Within r2SCAN+rVV10, the reaction Ge-Se + HBr → Ge-Br + H-Se of one molecule with one Ge-Se bond in glassy GeSe2 (at the bond with the lowest TS energy found) (remark: barely checked against measurements; a learned potential made the glass; probably about 0.2 eV too low, to judge by coupled cluster on molecules) is found to have an activation energy relative to the molecule's lowest-energy state next to the bond of 0.59 eV.

Within HSE06-D3(BJ)//r2SCAN+rVV10 with a CCSD(T) cluster correction, the etch step (*Si)2(*SiH)Si• + CH3F(g) → (*Si)2(*SiH)SiF + CH3(g) (the dangling bond taking F from CH3F) on (2×1)-reconstructed Si(100) surface with each dimer atom capped by a single H (A_cell = 1.18 nm²) (remark: this method missed its lab check on barriers; semilocal DFT tends to lower or remove radicals' barriers) is found to have a forward barrier from the adsorbed state of 1.12 eV, a relative TS energy (separated reactants = 0) of 0.93 eV, a backward barrier from the surface-bound products of 2.05 eV and an effective activation energy Ea,eff (largest rise from any state to any subsequent state, desorption included) of 1.12 eV.